Calculated properties

tetragonal Ba$_{2}$YO$_{3}$F (space group P4/nmm), (100) face, film 8.7 angstroms in thickness by HSE12s → VBM depth below vacuum 4.71 eV
rhombohedral ordered Mg$_{0.5}$Cd$_{0.5}$S$_{0.75}$Te$_{0.25}$ (space group R3m), (11$\bar{2}$0) face, film 10.5 angstroms in thickness by DFT-HSE06 → VBM depth below vacuum 6.04 eV
CdInPS (space group R3m), (11-20) surface, 6.2 Å film by HSE03 → VBM depth below vacuum 5.91 eV
CaHgI2 (11-20) (space group R-3m), 15.4 Å thin film by HSEsol → VBM depth below vacuum 6.16 eV
rhombohedral ScCuOS (space group R$\bar{3}$m), (11$\bar{2}$0) face, film 3.6 angstroms in thickness by DFT-PBEsol → VBM depth below vacuum 4.96 eV
Cd3O2S (space group Cc), (010) surface, 5.7 Å film by DFT-r2SCAN → VBM depth below vacuum 6.19 eV
monoclinic ordered Mg$_{0.5}$Cd$_{0.5}$Se$_{0.5}$Te$_{0.5}$ (space group Cc), (010) face, film 8.8 angstroms in thickness by r²SCAN+D3(BJ)-ATM → VBM depth below vacuum 6.06 eV
tetragonal ordered In$_{0.2}$Al$_{0.8}$Sb (space group I$\bar{4}$), (100) face, film 14.8 angstroms in thickness by DFT-r2SCAN → VBM depth below vacuum 4.82 eV
orthorhombic BaAg$_{2}$Te$_{2}$ (space group Pnma), (010) face, film 4.6 angstroms in thickness by DFT-HSE06 → VBM depth below vacuum 4.98 eV
tetragonal ordered Ge$_{0.75}$Si$_{0.25}$ (space group I$\bar{4}$2d), (110) face, H-capped slab of thickness 11.9 Å by DFT-r2SCAN → VBM depth below vacuum 4.50 eV
rhombohedral SrBi$_{2}$O$_{4}$ (space group R$\bar{3}$m), two-dimensional (2D) nanosheet, 1 layer thick by rev-vdW-DF2 → VBM depth below vacuum 4.72 eV
orthorhombic ordered Si$_{0.5}$Sn$_{0.5}$ (space group Fmmm), (001) face, H-capped slab of thickness 5.5 Å by DFT-PBEsol → VBM depth below vacuum 4.89 eV
trigonal MgCd$_{2}$S$_{3}$ (space group P$\bar{3}$m1), (10$\bar{1}$0) face, film 13.1 angstroms in thickness by DFT-r2SCAN → VBM depth below vacuum 6.46 eV
monoclinic Sr$_{5}$CaO$_{6}$ (space group C2/m), (010) face, film 10.8 angstroms in thickness by DFT (LDA) → VBM depth below vacuum 3.47 eV
trigonal CsMoTeO$_{6}$ (space group P312), (11$\bar{2}$0) face, film 5.4 angstroms in thickness by DFT-HSE06 → VBM depth below vacuum 5.45 eV
orthorhombic Y$_{2}$ScN$_{3}$ (space group Immm), (010) face, film 4.8 angstroms in thickness by DFT-PBEsol → VBM depth below vacuum 3.00 eV